{"formula": "In2Zn4O7", "sg": "P63/mmc, no. 194", "xc": "hybrid DFT (HSE06)", "calculated Eg [eV]": 2.27}
{"formula": "thiospinel Co2ZnS4", "xc": "hybrid DFT (HSE06)", "calculated Eg [eV]": 1.73}
{"formula": "MgLi6", "sg": "R-3, no. 148", "xc": "DFT (r2SCAN)", "calculated Eg [eV]": 0.00}
{"formula": "K12Rb2Se7", "sg": "R-3, no. 148", "xc": "hybrid DFT (HSE06)", "calculated Eg [eV]": 2.92}
{"formula": "AlPrO3", "sg": "R-3c, no. 167", "xc": "hybrid DFT (HSE06)", "remark": "4f levels left out", "calculated Eg [eV]": 5.47}
{"formula": "Ta7W5", "sg": "Cmmm", "xc": "DFT (r2SCAN)", "calculated Eg [eV]": 0.00}
{"formula": "CdSnI4", "sg": "P2/m", "xc": "HSE06+D3", "calculated Eg [eV]": 2.25}
{"formula": "alpha-ZrS2O8", "xc": "G0W0 with spin-orbit coupling", "calculated Eg [eV]": 6.70}